DFT results

When a neutral Li interstitial defect in ordered In0.5Ga0.5AlSe3 (R3) (30-atom cell, from the pure elements) is calculated with GGA-PBEsol (remark: doubtful), the defect formation energy is -1.01 eV.
When a neutral Si monovacancy (next to 4 Ge) in ordered Sn0.2Si0.3Ge0.5 (Cm) (30-atom cell, from the pure elements) is calculated with PET-OMAD-S (machine-learned potential), the defect formation energy is 2.15 eV.
When a neutral Sb vacancy (site 2 of 6) in In3GaAl2Sb6 (Cm) (36-atom cell, from the pure elements) is calculated with GGA-PBEsol (remark: doubtful), the defect formation energy is 2.45 eV.
We ran GGA-PBEsol on a neutral native Al interstitial in WZ AlAs (36-atom cell, Al-rich) and found that its defect formation energy is 2.79 eV.
When a neutral native Si interstitial in Ti2CoNiSi8 (Cmmm) (24-atom cell, from the pure elements) is calculated with GGA-PBE, the defect formation energy is 0.03 eV.
When a neutral Fe monovacancy in FeCo2NiB2 (Cm) (36-atom cell, from the pure elements) is calculated with PET-OMat-S (machine-learned potential), the defect formation energy is 1.73 eV.
We ran PET-OMat-S (machine-learned potential) on a neutral Mo vacancy in MoVS2Se2 (P3m1) (24-atom cell, from the pure elements) (remark: doubtful: it includes the strain energy of another functional's geometry) and found that its defect formation energy is 5.37 eV.
When a neutral Al monovacancy in CoCu2Al (R-3m) (36-atom cell, from the pure elements) is calculated with PET-OMat-S (machine-learned potential), the defect formation energy is 0.45 eV.
When a neutral C monovacancy (site 2 of 2) in SnC (P63mc) (32-atom cell, C-rich) is calculated with PET-OMAD-S (machine-learned potential), the defect formation energy is 0.02 eV.
We ran PET-OMat-S+D3(BJ) (machine-learned potential) on a neutral Si antisite on the Sn site (site 2 of 2) in Sn4Ge2HfSiO16 (Fmmm) (24-atom cell, from the pure elements) and found that its defect formation energy is -2.28 eV.
When a neutral N monovacancy (next to 2 Al and 4 Sc) in ordered Sc0.75In0.125Al0.125N (Pmmm) (32-atom cell, from the pure elements) is calculated with GGA-PBE, the defect formation energy is 3.20 eV.
When a neutral Te antisite on the Se site in ordered ZnSe0.5Te0.5 (R3m) (under +0.5% of biaxial strain in the (0001) plane ({111} on the underlying cubic axes), 28-atom cell, from the pure elements) is calculated with GGA-PBEsol, the defect formation energy is 0.43 eV.
We ran GGA-PBE on a neutral Ti monovacancy in TiTaAl4 (Amm2) (36-atom cell, from the pure elements) (remark: doubtful: it includes the strain energy of another functional's geometry) and found that its defect formation energy is 1.89 eV.
When a neutral La vacancy in LaAgF4 (R-3m) (24-atom cell, from the pure elements) is calculated with GGA-PBEsol, the defect formation energy is 12.37 eV.
When a neutral Al monovacancy (site 1 of 5) in InAl5N6 (Cm) (36-atom cell, from the pure elements) is calculated with BLYP (remark: doubtful: it includes the strain energy of another functional's geometry), the defect formation energy is 8.95 eV.
We ran r2SCAN meta-GGA on a neutral O monovacancy (site 2 of 4) in HfSnGe2O8 (Cmm2) (24-atom cell, from the pure elements) and found that its defect formation energy is 5.04 eV.